Computed values

- BaCa2SnI8 (P2/m): r²SCAN+rVV10 atomic volume 43.7 Å³ per atom
- PuFeZn2H8 (P-3m1): r²SCAN atomic volume 8.2 Å³ per atom
- Al$_{3}$Rh$_{2}$Sr$_{2}$ (C2/m, #12): r²SCAN atomic volume 21.8 Å³ per atom
- Ge$_{6}$Ir$_{7}$Mn$_{4}$ (Im$\bar{3}$m, #229): r²SCAN atomic volume 15.3 Å³ per atom
- K2AgInCl6 (P21/c): r²SCAN+rVV10 atomic volume 25.9 Å³ per atom
- TiVN (P21/c): r²SCAN atomic volume 11.2 Å³ per atom
- GaRh$_{4}$Si$_{3}$ (R3, #146): r²SCAN atomic volume 13.2 Å³ per atom
- Bi$_{4}$CaScY$_{2}$ (P2/m, #10): r²SCAN+rVV10 atomic volume 30.5 Å³ per atom